First-principles data

hybrid DFT (HSE06) predicts that CdZn3Se2Te2 (Pm) has a shortest distance from Se to its first shell of neighbours of 2.457 Å and a longest distance from Se to its first shell of neighbours of 2.679 Å. hybrid DFT (HSE06) gives Ru2LaSiAs (I4mm, tetragonal) (biaxially strained by -1% in the (001) plane) a volume of 17.7 Å³/atom. hybrid DFT (HSE06) gives Ba2NbSnO6 (Fm-3m) a lowest optical phonon at the zone centre (negative if imaginary) of -94.64 cm⁻¹. hybrid DFT (HSE06) predicts that the Hf-Fe-Ir-Tl compound HfFeIrTl (F-43m, cubic) (remark: without LO-TO splitting) has a top optical phonon of 215 cm-1. DFT-PBEsol predicts that the strontium titanium antimonide SrTiSb (I4/mmm, tetragonal) (biaxially strained by +0.5% in the (110) plane) has a density of states within about 0.2 eV of the Fermi level of 1.050 states/eV per atom, an energy relative to the unstrained cell of 0.409 meV/atom and a mean in-plane stress, positive in tension of 0.502 GPa. MS-B86bl predicts that Ga2PAs (Pmn2_1, orthorhombic) has a volume of 21.9 Å³/atom. DFT-PBEsol gives the Nb-Mo-Cu compound NbMo2Cu (Ama2, orthorhombic) an elastic Debye temperature of 403.4 K. hybrid DFT (HSE06) predicts that CaSn3PbS5 (Imm2) has a calculated band gap of 0.51 eV.